Simulation summary

We ran DFT-r2SCAN on rhombohedral MgTaN2 (R-3m, no. 166) and found that its lowest principal plasma energy is 2.86 eV, its ratio of the second-largest to the largest principal plasma energy is 1, its solar absorption efficiency of a flat surface is 46 %, its daylight transmittance at a film thickness of 200 nm is 36 %, its LSPR quality factor −ε′/ε″ (λ = 555 nm) is 0.00 and its reflectivity R(λ = 555 nm) is 17 %. We ran DFT-r2SCAN on cubic LiTi6N8 (Fm-3m, no. 225) and found that its lowest principal plasma energy is 4.76 eV, its ratio of the second-largest to the largest principal plasma energy is 1, its solar absorption efficiency of a flat surface is 54 %, its daylight transmittance at a film thickness of 10 nm is 26 %, its LSPR quality factor −ε′/ε″ (λ = 633 nm) is 0.00 and its reflectivity R(λ = 633 nm) is 37 %. We ran DFT-r2SCAN on AgTe2 (P-3m1) (wavelength: 1240, thickness: 10) and found that its lowest principal plasma energy is 6.40 eV, its ratio of the second-largest to the largest principal plasma energy is 0.83, its reflectivity R(λ = 1240 nm) is 84 %, its LSPR quality factor −ε′/ε″ (λ = 1240 nm) is 1.04, its lightness index L* is 94 and its a* (CIE 1976 L*a*b*) is -1. When rhombohedral La8Mg2P3S6 (R-3m, no. 166) is calculated with r²SCAN+rVV10, the lowest principal plasma energy is 1.28 eV, the ratio of the second-largest to the largest principal plasma energy is 1, the solar absorption efficiency of a flat surface is 48 %, the daylight transmittance at a film thickness of 200 nm is 4 %, the LSPR quality factor −ε′/ε″ (λ = 555 nm) is 0.00 and the reflectivity R(λ = 555 nm) is 12 %. When monoclinic Sr3LaCu2Al2O10 (P21, no. 4) (wavelength: 555, thickness: 200) is calculated with DFT-r2SCAN, the lowest principal plasma energy is 0.39 eV, the ratio of the second-largest to the largest principal plasma energy is 0.97, the reflectivity R(λ = 555 nm) is 9 %, the LSPR quality factor −ε′/ε″ (λ = 555 nm) is 0.00, the lightness index L* is 37 and the a* (CIE 1976 L*a*b*) is -3. We ran DFT-r2SCAN on monoclinic Ca6Ti3Ta5N14 (P2/m, no. 10) (wavelength: 555, thickness: 200) and found that its lowest principal plasma energy is 1.76 eV, its ratio of the second-largest to the largest principal plasma energy is 0.99, its spectral width of the transparent region above the lowest plasmon frequency is 0.00 eV, its reflectivity R(λ = 555 nm) is 19 %, its LSPR quality factor −ε′/ε″ (λ = 555 nm) is 0.00 and its lightness index L* is 50. When monoclinic Ca3NdCu2Al2O10 (P21, no. 4) (wavelength: 555, thickness: 200) is calculated with DFT-r2SCAN, the lowest principal plasma energy is 0.37 eV, the ratio of the second-largest to the largest principal plasma energy is 0.93, the reflectivity R(λ = 555 nm) is 8 %, the LSPR quality factor −ε′/ε″ (λ = 555 nm) is 0.00, the lightness index L* is 37 and the a* (CIE 1976 L*a*b*) is 17. When orthorhombic Rb2Cu3Se3 (Cmcm, no. 63) is calculated with r²SCAN+rVV10, the lowest principal plasma energy is 0.07 eV, the ratio of the second-largest to the largest principal plasma energy is 0.83, the solar absorption efficiency of a flat surface is 65 %, the daylight transmittance at a film thickness of 10 nm is 96 %, the LSPR quality factor −ε′/ε″ (λ = 633 nm) is 0.00 and the reflectivity R(λ = 633 nm) is 5 %.